1. amorphous phase of In-Ga-Zn-O with 1:2:1 cation stoichiometry, O atom (bonded to 1 In and 2 Ga; 2.81 Å from the defect) at an O vacancy (charge 0; the missing O was bonded to 2 Ga and 1 Zn; nearest metals Zn at 1.6 Å, Ga at 1.7 Å, Ga at 2.3 Å, Ga at 2.8 Å and Zn at 3.7 Å): HSE06 on r2SCAN geometries (remark: such values missed their lab check; a learned potential made the glass) quadrupole coupling C_Q of ¹⁷O 6.52 MHz
2. zircon-type ZrSiO4, P–N complex (P_Si–N_O), charge -1, spin 1/2, about C1 symmetry, nucleus: O with 1 Si at 1.61 Å and 2 Zr at 2.19 to 2.20 Å, 2.2 Å from the atom with the most spin: r2SCAN on HSE06 geometries (remark: this charge is never the stable one; the sign means little, as η is near 1) quadrupole coupling eQVzz/h of ¹⁷O -2.53 MHz
3. α-aluminium oxide (R-3c), Zr–La complex (Zr_Al–La_Al), charge -1, spin 1, about C1 symmetry, nucleus: O with 2 Al at 1.72 to 1.80 Å, 1 Zr at 2.13 Å and 1 La at 2.16 Å, 2.13 Å from the atom with the most spin: HSE06 isotropic ¹⁷O hyperfine coupling a 2.86 MHz, axial ¹⁷O hyperfine coupling b (A∥ = a + 2b) 1.27 MHz, quadrupole coupling eQVzz/h of ¹⁷O 3.12 MHz, field-gradient asymmetry η 0.82, net spin on the atom (in its Voronoi cell) 0.079 electrons, net s spin on the atom (in its PAW sphere) -0.001 electrons
4. gallium(III) phosphide, vacancy–Te complex (V_Ga–Te_P), charge -1, spin 1/2, about Cs symmetry, nucleus: Ga with 4 P at 2.35 to 2.38 Å, 2.35 Å from the atom with the most spin: DD-PBE0 on HSE06 geometries net spin on the atom (in its Voronoi cell) 0.007 electrons
5. β-Si3N4(0001) functionalized with NH2 at 6.0/nm² and NH at 6.0/nm², band of the N-H stretch of NH bonded to two Si (one mode per cell) at the reacting site after the step N-H* + B2H6 → N-B2H5* + H2, 1.5 nm² surface cell: PBEsol (remark: the product may have lower forms) mean length of the stretching bonds 1.026 Å
6. ScBr3/Al3Sc(111) adsorption system (Al/Sc-terminated, 5.2 C2H5/nm² preadsorbed), supercell area of 1.16 nm²: optB88-vdW//rev-vdW-DF2 (remark: the same calculation in rev-vdW-DF2 missed its lab check on clean surfaces) adsorption energy (negative if bound) -1.51 eV
7. bixbyite In2O3 (Ia-3), interstitial Na, charge +1, no free-carrier scattering, 1e20 defects/cm³: PBEsol (partly with r2SCAN force constants) + T-matrix and Boltzmann transport (remark: the same calculation in r2SCAN missed its lab check on dopants that give free carriers; the defect's scattering is probably a little low) mean phonon-defect scattering rate from the force-constant change alone (0.5 THz) 0.014 ns⁻¹, mean phonon-defect scattering rate from the force-constant change alone (1 THz) 0.28 ns⁻¹, mean phonon-defect scattering rate from the force-constant change alone (1.5 THz) 1.8 ns⁻¹, mean phonon-defect scattering rate from the force-constant change alone (2 THz) 7.5 ns⁻¹, mean phonon-defect scattering rate from the force-constant change alone (3 THz) 58 ns⁻¹, mean phonon-defect scattering rate from the force-constant change alone (4 THz) 69 ns⁻¹
8. reaction Ru(CH2CHCH2)2(cod)* → Ru(CH2CHCH2)(CH2CHCH)(cod)* + H* on Ru(0001) precovered with 1.9 CH2CHCH2 per nm², 1.59 nm² cell, cod: 1,5-cyclooctadiene: rev-vdW-DF2 (remark: this method missed its lab check on clean surfaces' barriers) activation barrier from the adsorbed reactant 0.19 eV, energy of the transition state less that on the clean surface, both relative to the gas 0.17 eV
9. pristine Ir(111), C atom (in C6H18N3Si; bonded to 3 H and N; C-N 1.48 Å; one of 5 alike) of reacted SiH(NMe2)3 (split into C6H18N3Si (on Ir) and H (on Ir)), 0.98 nm⁻² coverage: r2SCAN ΔSCF on r2SCAN+rVV10 geometries (remark: not checked against measurements; other products may be lower) core-level C 1s binding-energy shift (relative to C bonded to 3 H and N in gaseous SiH(NMe2)3, after adding the adsorbate-free surface's work function) -0.12 eV
10. reaction Al(acac)(CH3)* → Al(acac)* + CH3* on Al-terminated NiAl(100), acac: acetylacetonate: optB88-vdW//rev-vdW-DF2 (remark: this method puts whole depositions too far uphill) reaction energy (each species adsorbed separately) 0.60 eV
11. interstitial fluorine in amorphous indium gallium oxide (In:Ga = 3:1), avg. over sites: HSE06 (remark: a learned potential made the glass; not checked against measurements; a lower hop is often missed; one hop doesn't show how mobile it is) lowest single-hop barrier (charge -1, F moves to another place) 0.93 eV
12. a regular Zn-O bond near the interface of amorphous Al2O3 on ZnO(11-20), 0.1 Å into the ZnO from interface 1, total charge 0, reaction: Zn-O + H2 → Zn-H + H-O: r2SCAN + harmonic transition-state theory (remark: one path at one site in one model; only H's modes are counted, with one too many at the saddle; no tunnelling; not checked against measurements) kinetic isotope effect on the reverse rate, hydrogen over deuterium (at 125 °C) 0.9, kinetic isotope effect on the reverse rate, hydrogen over deuterium (at 400 °C) 0.9
13. borosilicate glass with four B for every 15 Si, containing one interstitial Mg atom, charge q = +2, E_F − E_VBM = E_g/2, mean of the per-cell minimum-energy sites: r²SCAN (remark: not checked against measurements; the glass is a bond-switching model) solution energy (against bulk Mg) 0.20 eV, solution energy (against a free Mg atom) -1.51 eV
14. reaction Ni(EtCp)2* → Ni(cyclo[C(CHCH3)CHCHCHCH])(EtCp)* + H* on Ni/Si-terminated NiSi(111) precovered with 1.3 (EtCp) per nm², supercell area of 1.54 nm²: r2SCAN+rVV10//rev-vdW-DF2 (remark: this method puts whole depositions too far uphill) reaction energy (each species adsorbed separately) -1.19 eV
15. 1T-HfS2 (P-3m1), Cu on Hf's site: HSE06 (remark: a further charge may be stable; this method missed its lab check) highest stable charge 1 e
16. palladium silicide (P-62m), vacancy-mediated migration of Fe, substitutional on the Pd site, paired with V_Pd: optB86b-vdW on r2SCAN geometries (remark: not checked against measurements) solute-vacancy binding energy (positive if they attract) 0.08 eV
17. CHCC on the Al/Ru-terminated (110) surface of RuAl: rev-vdW-DF2 shortest bond from adsorbate C to surface Ru 1.95 Å, shortest bond from adsorbate C to surface Al 2.10 Å, longest C-C bond length within the adsorbate 1.41 Å, C-H bond length within the adsorbate 1.10 Å
18. fragmentation of surface-bound Mo(PF3)3 into surface-bound Mo(PF3)2 and PF3 on the silicon-terminated (10-11) face of MoSi2 in its hexagonal form: optB88-vdW//rev-vdW-DF2 (remark: the same calculation in rev-vdW-DF2 missed its lab check) activation barrier from the adsorbed reactant 1.56 eV
19. Nb adatom on free-standing 1L 1H-WSe2 with a V_W + 3V_Se defect complex of adjacent sites, cut from the upper face: HSE06+rVV10 on r2SCAN+rVV10 geometries (remark: the same calculation in r2SCAN+rVV10 missed its lab check) binding energy (at its deepest site, against the free atom, positive if bound) 8.42 eV, energy relative to an adatom on the pristine sheet (at its deepest site) -6.66 eV
20. monoclinic ZrO2 (P21/c), La on Zr's site next to Ti on Zr's site, charge -2, spin 1/2, about C1 symmetry, nucleus: Ti with 7 O at 1.92 to 2.66 Å, part of the defect and with the most spin: PBEsol on HSE06 geometries (remark: not checked against measurements) quadrupole coupling eQVzz/h of ⁴⁷Ti -48.5 MHz
21. Fe/Ni(100), single adatom at a close-packed step: RPBE energy at the step's foot relative to the terrace -0.359 eV
22. clean (10-10)-oriented AlN surface, adsorbed product of the step SiH3(NiPr2) → SiH3* + NiPr2*, 1.08 nm⁻² coverage: r2SCAN on r2SCAN+rVV10 geometries (remark: the product may have lower forms) shift of the vacuum level by the adsorbate (relative to the adsorbate-free surface) -0.81 eV
23. diamond-cubic Ge (Fd-3m), C on Ge's site next to N on Ge's site, at the measured lattice, charge 0, spin 1/2, about C3v symmetry, nucleus: Ge with 4 Ge at 2.45 Å, 5.78 Å from the atom with the most spin, mean of 3 alike: HSE06 (remark: the isotropic part lacks core polarization) principal ⁷³Ge hyperfine value (smallest in size) -2.05 MHz, principal ⁷³Ge hyperfine value (middle in size) -2.30 MHz, principal ⁷³Ge hyperfine value (largest in size) -4.93 MHz
24. H-covered Si(001)-(2×1) with unrebonded SB step edges, apart from the reacting sites, reaction Si3H8(g) → SiH(SiH3)2* + H* (dissociative adsorption) at two neighbouring atoms of a step's edge (bare Si and bare Si), 4.73 nm² supercell: HSE06-D3(BJ)//r2SCAN+rVV10 (remark: not checked against measurements) adsorption energy before reaction (negative if bound) -0.75 eV, reaction energy (from the separated reactants to the product) -2.80 eV
25. GeSe2 glass, reaction Ge-Se + H2S → Ge-SH + H-Se of one molecule with one Ge-Se bond, at one typical 2.39 Å bond of the attacked GeSe4 unit, leaving Se shared by 2 Ge with a bond angle of 80°, transition-state values: r2SCAN+rVV10 (remark: a learned potential made the glass) imaginary wavenumber with the rest of the glass held still 87 cm-1, distance from the attacked Ge to the leaving Se 2.99 Å, distance from the attacked Ge to the molecule's S 2.40 Å, distance from the molecule's S to the transferred H 1.40 Å, distance from the leaving Se to the transferred H 2.21 Å
26. gaseous B(PH3), name: (phosphine)boron: G0W0@ωB97X-D3(BJ)//ωB97X-D3(BJ) (remark: not checked against measurements; a ground state's spin is unsure) binding energy of occupied level 1 (counted from the highest, with levels of like energy grouped) 7.1 eV, binding energy of occupied level 2 (counted from the highest, with levels of like energy grouped) 8.4 eV, binding energy of occupied level 3 (counted from the highest, with levels of like energy grouped) 9.0 eV, binding energy of occupied level 4 (counted from the highest, with levels of like energy grouped) 14.3 eV, binding energy of occupied level 5 (counted from the highest, with levels of like energy grouped) 14.7 eV, binding energy of occupied level 6 (counted from the highest, with levels of like energy grouped) 14.9 eV
27. diamond (carbon), substitutional Pt impurity, net magnetization 1 μB (q = +1), 0 μB (q = 0): r²SCAN (remark: the spin is unsure; a lower electronic state was found; such values missed their lab check) emission width at 0 K (hole capture at charge 0) 0.21 eV
28. pristine (001) surface of β-Mo2N, ordered monolayer of the amine C4H11N (R-NH2 → RNH2*, R = butyl), coverage 3.69 molecules nm⁻², 2 per surface cell: rev-vdW-DF2 (remark: this kind of calculation missed its lab check; r2SCAN+rVV10's magnetism here may be an artefact; such changes were mostly too negative) change in work function on coating -2.08 eV
29. intermediate in the aqueous cleavage of the Ti-N bond of TiF3-NH2 (a cluster model of the oxidised surface of a nitride of Ti) by HF, 3 further explicit waters, etchant at 1 mol/L, a path on which the metal first binds the new group; at this point: with the bond whole and a new group other than water on the metal: ωB97M-V/SMD//B3LYP-D4 Ti-N Wiberg bond order (bond to the leaving group) 0.36, intrinsic atomic orbital charge on the central Ti 1.66 e, intrinsic atomic orbital charge on the leaving N -0.79 e, Ti-O Wiberg bond order (new bond) 0.36
30. Si-doped GaAlAs2 (P-4m2, 6.25% of Ga sites substituted, 6.8×10²⁰ cm⁻³), non-SOC calculation, ordered alloy host at its undoped r2SCAN lattice constants, periodic neutral impurity array: LAK on r2SCAN geometries (remark: the same calculation in HSE06 missed its lab check) theoretical change in the band gap (undoped host with as many electrons in jellium) -0.003 eV
31. (100)-oriented MgO with a clean surface, ligand transfer O* + SOBr2 → O-SOBr* + Br*, which hands Br to a top Mg atom (originally bonded to 5 O), 1.41 nm² supercell: r2SCAN+rVV10 (remark: not checked against measurements) adsorption energy before reaction (negative if bound) -1.81 eV
32. monoclinic hafnium dioxide (P21/c), Ti–Ba complex (Ti_Hf–Ba_Hf), charge -1, spin 1/2, about C1 symmetry, nucleus: Hf with 7 O at 2.04 to 2.20 Å, 2.15 Å from the atom with the most spin: DD-PBE0 on HSE06 geometries (remark: this charge is never the stable one; the isotropic part lacks core polarization) isotropic ¹⁷⁷Hf hyperfine coupling a -10.8 MHz, axial ¹⁷⁷Hf hyperfine coupling b (A∥ = a + 2b) -0.57 MHz